DFT results

At the PBEsol level, a 2D sheet of InGaSe2 (+3.2% uniaxial strain along the shortest lattice vector) shows a ΔE vs. the undeformed cell of 5.809 meV/atom and a uniaxial stress as force per unit width (positive for tension) of 1.648 N/m.
At the PBE+D3(BJ) level, LiF2H (R-3m, no. 166) (biaxially strained by +1% in the (0001) plane) shows a ΔE vs. the undeformed cell of 0.431 meV/atom and an average in-plane normal stress (+ tensile, − compressive) of 0.822 GPa.
At the MACE-MPA-0 (machine-learned potential) level, RhCoAl2 (P4/mmm, no. 123) (under uniaxial strain of +1.5% in the [100] direction) shows a ΔE vs. the undeformed cell of 2.498 meV/atom and a uniaxial normal stress (compression negative) of 4.196 GPa.
At the PET-OMat-S (machine-learned potential) level, Cu2Cd3P10 (R3m, no. 160) (under uniaxial strain of -0.5% in the [1-100] direction) shows a ΔE vs. the undeformed cell of 0.148 meV/atom and a uniaxial normal stress (compression negative) of -0.527 GPa.
At the PBEsol level, a 2D sheet of Ge2SbScSe5 (under an in-plane biaxial strain of -1%) shows a ΔE vs. the undeformed cell of 1.790 meV/atom and a mean in-plane 2D stress (positive = tensile) of -1.798 N/m.
At the PBE level, CuZn (R-3m, no. 166) (biaxially strained by +2.25% in the (0001) plane) (remark: doubtful) shows a ΔE vs. the undeformed cell of 9.208 meV/atom.
At the MACE-MPA-0+D3(BJ) (machine-learned potential) level, MgHg3Zn2S6 (P3m1) (-1.5% uniaxial strain along [0001]) shows a ΔE vs. the undeformed cell of 1.207 meV/atom and a uniaxial normal stress (compression negative) of -1.119 GPa.
At the MACE-MPA-0 (machine-learned potential) level, zinc-blende BP (F-43m, no. 216) (+2.4% equibiaxial strain in (110), other strain components zero) shows a ΔE vs. the undeformed cell of 15.12 meV/atom and an average in-plane normal stress (+ tensile, − compressive) of 8.318 GPa.
At the PBE level, CuPt-ordered Ga2PAs (+2.4% axial strain along [0001] at fixed cross-section) shows a ΔE vs. the undeformed cell of 5.269 meV/atom and a uniaxial normal stress (compression negative) of 3.291 GPa.
According to PBE, Ni4SiGe3 (Pm) (+1% uniaxial strain along [010]) (remark: doubtful) has a ΔE vs. the undeformed cell of 0.207 meV/atom.
According to PBE, KSn3P3 (Pnma, no. 62) (under uniaxial strain of -3.6% in the [010] direction) (remark: doubtful) has a ΔE vs. the undeformed cell of 8.114 meV/atom.
At the GFN1-xTB (tight binding) level, PbBi6Te10 (R-3m, no. 166) (biaxially strained by -0.75% in the (0001) plane) shows a ΔE vs. the undeformed cell of 0.450 meV/atom and an average in-plane normal stress (+ tensile, − compressive) of -0.322 GPa.
At the PBEsol level, cubic SrTiO3 (biaxially strained by +1.5% in the (001) plane) shows a ΔE vs. the undeformed cell of 5.846 meV/atom and an average in-plane normal stress (+ tensile, − compressive) of 5.414 GPa.
According to PBE, W3Mo2 (C2/m, no. 12) (+2% equibiaxial strain in (010), other strain components zero) (remark: doubtful) has a ΔE vs. the undeformed cell of 24.15 meV/atom.
According to r2SCAN, PbCdSeTe (R3m) (+1.6% uniaxial strain along [0001], other dimensions held) has a ΔE vs. the undeformed cell of 1.619 meV/atom and a uniaxial normal stress (compression negative) of 1.087 GPa.
According to PET-OMat-S (machine-learned potential), Li2FeNi3O8 (R-3m, no. 166) (under uniaxial strain of +3% in the [0001] direction) has a ΔE vs. the undeformed cell of 4.740 meV/atom and a uniaxial normal stress (compression negative) of 5.209 GPa.
At the PET-OMat-S+D3(BJ) (machine-learned potential) level, beta-MgCl2 (P-3m1, no. 164) (biaxially strained by +1% in the (0001) plane) shows a ΔE vs. the undeformed cell of 1.135 meV/atom and an average in-plane normal stress (+ tensile, − compressive) of 0.821 GPa.
According to LDA, SC16 GaAs (Pa-3, no. 205) (biaxially strained by -3% in the (111) plane) has a ΔE vs. the undeformed cell of 18.45 meV/atom and an average in-plane normal stress (+ tensile, − compressive) of -4.989 GPa.
According to PBE, W2MoO9 (P-3m1) (+2% biaxial strain in the (0001) plane) has a ΔE vs. the undeformed cell of 9.557 meV/atom and an average in-plane normal stress (+ tensile, − compressive) of 5.579 GPa.
According to MACE-MPA-0 (machine-learned potential), CoPd (R-3m, no. 166) (biaxially strained by -1.5% in the (10-10) plane) has a ΔE vs. the undeformed cell of 6.306 meV/atom and an average in-plane normal stress (+ tensile, − compressive) of -5.120 GPa.
According to PET-MAD-S 1.6 (machine-learned potential), a 2D sheet of GaSe (under an in-plane biaxial strain of +1.6%) has a ΔE vs. the undeformed cell of 4.588 meV/atom and a mean in-plane 2D stress (positive = tensile) of 1.438 N/m.
At the PBE+D3(BJ) level, HfZrCl8 (P2, no. 3) (+3% equibiaxial strain in (001), other strain components zero) shows a ΔE vs. the undeformed cell of 3.781 meV/atom and an average in-plane normal stress (+ tensile, − compressive) of 0.839 GPa.
According to PET-MAD-S 1.6 (machine-learned potential), a 2D sheet of Ge2SSe (under an in-plane biaxial strain of +2%) (remark: doubtful: it relaxed to a cell whose proportions differ from the given one's by over 8%) has a ΔE vs. the undeformed cell of 4.430 meV/atom and a mean in-plane 2D stress (positive = tensile) of 0.784 N/m.
At the MACE-MPA-0 (machine-learned potential) level, Ag2H2OSe (Pm) (+3% shear strain between [010] and [100]) shows a ΔE vs. the undeformed cell of 0.252 meV/atom and a stress in shear of 0.157 GPa.